Calculated properties

At the r2SCAN+rVV10 level, rutile-structured TiO2 ((111) epilayer at 25% of the pseudomorphic strain on RuO2, SG C2/m) (remark: not checked against measurements; its symmetry isn't settled) shows a strain energy E_strain relative to the zero-stress cell of 1.9 meV per formula unit, a ½(σ_11 + σ_22) in the film plane (positive when tensile) of -1.1 GPa, an ε_in-plane imposed through the basal lattice constant (tensile strain positive) of -0.64 % and an in-plane lattice-mismatch strain via c (negative if compressive) of 1.32 %.
At the r2SCAN+rVV10 level, free-standing 1T-SnS2 monolayer with Si at the S site (remark: the same atoms are lower as another defect; such values missed their lab check) shows a (+1/+2) double donor level above the valence band of 0.70 eV, a (+1/+2) double donor level below the conduction band of 1.25 eV and an ε(+2/+1) vs. vacuum of -6.41 eV.
According to r²SCAN, H at the coincidence interface of Ru(0001) with Ta-terminated WC-type TaN(0001) (one solute atom per 1.01 nm², matched at 16:13 surface cells, rotated by 13.9°, TaN strained by 2.2% and 2.2%) (remark: this method missed its lab check; an idealized interface, with no sites tried inside the TaN; the host has moments that may be an artifact; the conductor would break within itself first) has a Rice-Wang embrittlement energy per solute atom, signed negative for embrittlers and positive for cohesion enhancers, solute ending up on the Ru fracture surface of -0.41 eV and a change in work of separation per unit area (solute on the Ru fracture surface) of -0.06 J/m^2.
According to r2SCAN+rVV10, one H2 molecule in a-Si:H with 10 at.% H (H12Si108 model) (bottleneck site of one cell, centred 1.46 Å from the nearest atom of the original gas-free glass, encircled by 12 Si ring atoms, nearest contact hydrogen to hydrogen at 1.70 Å) (remark: not checked against measurements; a learned potential made the glass; for the intact gas, which may also react with the glass) has a permeation energy barrier ΔE_perm (top of the easiest pathway through the glass, with the free gas as zero) of 1.03 eV, a migration energy E_m (deepest site to the peak of the lowest-barrier path across the glass) of 1.02 eV and a ZPE correction to the permeation barrier of 0.12 eV.
According to ωB97M-V/SMD//B3LYP-D4, the aqueous cleavage of the Si-Sb bond of SiH2(OH)-SbH2 (a cluster model of antimony-doped silicon) by HF (3 further explicit waters, etchant at 1 mol/L, associative path) (remark: this method missed its lab check; the change with temperature is unreliable) has an activation free energy at 80 °C (largest rise from the reactants or any earlier minimum) of 66.1 kJ/mol and a log₁₀(k_TST/s⁻¹) per bond (80 °C, [etchant] = 1 M) of 3.1.
At the r2SCAN+rVV10 level, initially bare Si(100), with buckled dimers (p(2×2)), after adsorbing 8.5 H per nm² (1.18 nm² cell) (remark: a rebuilt layer, which a real surface needn't reach; from a provisional projection) shows an arithmetic mean of the H-Si ICOHP over added H atoms bonded to 1 Si of -6.09 eV and a mean H-Si bond order (ICOBI) for added H bonded to 1 Si of 0.94.
At the scalar-relativistic ωB97M-V level, the W–W pair (neutral atoms, isolated) (lowest-energy electronic solution found, vs. two non-interacting atoms) (remark: not checked against measurements; lacks spin-orbit coupling, which matters here) shows a two-body interaction energy at 1.1 Å separation of 155.6 eV, a two-body interaction energy at 1.2 Å separation of 91.58 eV, a two-body interaction energy at 1.3 Å separation of 52.64 eV, a two-body interaction energy at 1.4 Å separation of 28.87 eV, a two-body interaction energy at 1.5 Å separation of 14.54 eV and a two-body interaction energy at 1.6 Å separation of 6.146 eV.
At the HSE level, a regular In-O bond near the interface of amorphous Al2O3 on amorphous InGaZnO4 (3.3 Å into the amorphous InGaZnO4 from interface 2, total charge 0, reaction: In-O + H2O → In-OH + H-O) (remark: one path at one site in one model; may include a change elsewhere in the stack; the products have a lower arrangement; not checked against measurements) shows an energy of the final state with respect to the neutral site plus free H2O of 0.42 eV.
According to r2SCAN on HSE06 geometries, Ni on In's site in bixbyite In2O3 in Ia-3 (charge 0, spin 1/2, on the In site with 6 O at a mean 2.18 Å, about Ci symmetry) has a total spin population on the In atoms of 0.01 electrons, a total spin population on the Ni atoms of 0.95 electrons and a total spin population on the O atoms of 0.04 electrons.
According to r2SCAN+rVV10, tricarbonyl(trimethylenemethane)ruthenium adsorbed on a full inhibitor layer of benzenethiol (bound by PhSH → C6H5S* + ½ H2; 2.8 per nm²), less one molecule per cell, on bare TiN(100) (1.78 nm² cell) (remark: its electronic state is in doubt) has a d(O_ads–Ti_surf), shortest of 2.33 Å, a h(Ru) of the precursor above the uppermost heavy atom of the unperturbed layer of 1.9 Å and a net molecular charge in the adsorbed state (Bader partitioning) of -0.05 e.
At the r2SCAN on HSE06 geometries level, substitutional boron on the hafnium site (BHf) in monoclinic HfO2 (charge +1, spin 1, about C1 symmetry, nucleus: O with 3 Hf at 2.08 to 2.18 Å and 1 O at 2.19 Å, 4.69 Å from the atom with the most spin) (remark: a lower, rearranged state exists; in a test radical the isotropic part was over 25% off the all-electron value) shows an isotropic hyperfine parameter a for ¹⁷O of -34.2 MHz and an A_dip(¹⁷O) (A∥ = A_iso + 2A_dip) of -25.4 MHz.
According to r2SCAN+rVV10//rev-vdW-DF2, cyclo[CH(CH2CH3)CH2CH2CH2CH2] adsorbed on Si-terminated IrSi(011) (axes b < a < c) (remark: the same calculation in rev-vdW-DF2 missed its lab check on binding energies) has a Gibbs adsorption energy within the harmonic approximation at 200 °C and 10 Pa of 0.49 eV, a Gibbs adsorption energy within the harmonic approximation at 300 °C and 10 Pa of 0.74 eV and a Gibbs adsorption energy within the harmonic approximation at 400 °C and 10 Pa of 1.00 eV.